Within r2SCAN, Al2Ti3Hf3 [#25] is found to have a near-Fermi-level density of states (DOS, window half-width ≈ 0.4 eV) of 0.853 states/eV per atom.

Within SCAN, a chlorine atom occupying a tellurium lattice site (ClTe) (site 3 of 3) in GeBi4STe6 [#164] (substitution level 1/18) (remark: doubtful: it includes the strain energy of another functional's geometry) is found to have a substitution energy of -0.41 eV.

An indium atom occupying an aluminum lattice site (InAl) (site 1 of 3) in Al3ZnCu4 [#51] (substitution level 1/12) was studied in r2SCAN (remark: doubtful), where its substitution energy equals 0.97 eV.

The (110) surface of Ag2YLa [#123] (film 10.3 angstroms in thickness) was studied in PET-OMat-S (machine-learned potential), where its surface energy γ equals 0.71 J/m2.

Within PET-MAD-S 1.6+D3(BJ) (machine-learned potential), Bi4Sb2Se9 [#12] is found to have a bulk modulus B of 32 GPa.

The (11-20) surface of Mg5SrP4 [#164] (film 6.3 angstroms in thickness) was studied in PBEsol, where its ionization potential (IP) equals 4.46 eV.

Within WC, ScTaCr4 [F-43m] (remark: doubtful: it includes the strain energy of another functional's geometry) is found to have a formation energy per atom of -0.02 eV per atom.

The (100) surface of VCoNi2Si5 [Imm2] (7.6 Å film) was studied in HSE06, where its calculated Eg equals 0.00 eV.

Within HSE06, the (100) surface of Hg5SeTe4 [#82] (film 20.3 angstroms in thickness) is found to have a calculated direct gap Eg,dir of 0.927 eV.

Within r2SCAN, Zr2SiGe [#26] is found to have a mean atomic volume of 18.2 A^3/atom.

The (0001) surface of Ag3Te [#194] (film 4.7 angstroms in thickness) was studied in mBEEF (remark: doubtful: the gap is so narrow that the bands may be crossed or inverted), where its calculated Eg equals 0.12 eV.

VNiO4 [#15] was studied in PBEsol+SOC, where its maximum site-projected spin moment equals 0.711 Bohr magnetons and its largest orbital moment magnitude on any atom equals 0.061 Bohr magnetons.

The (010) surface of Ca2CdSb2 [Pnma] (9.2 Å film) was studied in SevenNet-0 (machine-learned potential), where its surface energy γ equals 0.58 J/m2.

Within HSE06, Sn4PtIr [#123] (remark: doubtful: it includes the strain energy of another functional's geometry) is found to have a formation energy per atom of -0.48 eV per atom.

The (11-20) surface of Ge9C [#160] (film 7.8 angstroms in thickness) was studied in HSE06 (remark: doubtful: it includes the strain energy of another functional's geometry), where its surface energy γ equals 0.91 J/m2.

Within r2SCAN+D3(BJ), the (100) surface of LaCuO3 [Pbcm] (8.0 Å film) is found to have an ionization potential (IP) of 5.08 eV.

A (001) film of NiCuTe (about 12 Å thick (on the ordered crystal's own axes), with Mn for the outermost Cu) was studied in MS-PBEl, where its near-Fermi-level density of states (DOS, window half-width ≈ 0.2 eV) equals 0.408 states/eV per atom, its spin polarization P close to the Fermi level equals 14.87 % and its maximum site-projected spin moment equals 3.997 Bohr magnetons.

The (10-10) surface of In4ScY2La [#166] (film 7.6 angstroms in thickness) was studied in vdW-DF3-opt1, where its WF equals 3.45 eV.

Within HSE06, a bromine atom occupying a selenium lattice site (BrSe) in a sheet of MoWS3Se (substitution level 1/6) is found to have a calculated maximum gap around the Fermi energy of 1.847 eV and a calculated highest occupied to lowest unoccupied eigenvalue gap of 0.000 eV.

Within MACE-MPA-0 (machine-learned potential), WTaHf2Si2 [#31] is found to have a mean atomic volume of 17.0 A^3/atom.

Within r2SCAN+D3(BJ), a sheet of ZrSnS4 [Cm] (1 layer) is found to have an electron affinity χ of 6.26 eV.

SnHfS4 [#26] was studied in HSE06+D3, where its calculated Eg equals 1.17 eV.

Within r2SCAN, an indium atom occupying a gallium lattice site (InGa) (8-fold site) in Ga3Co4Mg [#166] (substitution level 1/12) (remark: doubtful: two programs disagree under PBEsol) is found to have a substitution energy of 1.29 eV.

Within PBEsol, RuFeMn8Ti10 [#139] is found to have a formation energy per atom of -0.35 eV per atom.

Within r2SCAN, the (010) surface of RhIrLa2Mg4 [#38] (film 8.3 angstroms in thickness) is found to have a near-Fermi-level density of states (DOS, window half-width ≈ 0.2 eV) of 0.687 states/eV per atom.

Within PBEsol, ScZn2 [P6/mmm] (remark: without LO-TO splitting) is found to have a maximum zone-center phonon frequency (no LO-TO splitting) of 227 1/cm.

Within r2SCAN, a tungsten atom occupying a manganese lattice site (WMn) in rock salt MnN (substitution level 1/16) (remark: not the ground state) is found to have a substitution energy of 0.77 eV.

NiCr2B2 [#127] was studied in PBEsol, where its near-Fermi-level density of states (DOS, window half-width ≈ 0.4 eV) equals 0.720 states/eV per atom.

Within LDA, the (110) surface of Pt5B2 [#15] (film 9.0 angstroms in thickness) is found to have a near-Fermi-level density of states (DOS, window half-width ≈ 0.2 eV) of 0.395 states/eV per atom.

Within HSE06, a neutral sulfur-site vacancy (VS) (site 1 of 4) in Cd3S2Te [#8] (36-atom host supercell, chemical potentials taken from the elemental phases) is found to have a formation enthalpy of 3.08 eV.

Within PBEsol, BeZn2STe2 [P63mc] is found to have a bulk modulus B of 60 GPa.

Ti2CrTe4 [#12] was studied in r2SCAN, where its net magnetic moment μ equals 0.60 Bohr magnetons per atom.